* Ga₂TeSe (space group Fmmm), ε_biax = +0.5% in the (001) plane: DFT (PBE) longest distance from Ga to its first shell of neighbours 3.423 Å, strain normal to the (001) plane -0.275 %
* WSSe (space group P3m1), under uniaxial strain of +1.5% in the [112̄0] direction: PBE+D3(BJ) lattice constant a 3.220 Å, lattice constant c 24.87 Å, density 8.691 g/cm³, mean distance to the nearest neighbour 2.458 Å, shortest distance from W to its first shell of neighbours 2.409 Å, longest distance from W to its first shell of neighbours 2.539 Å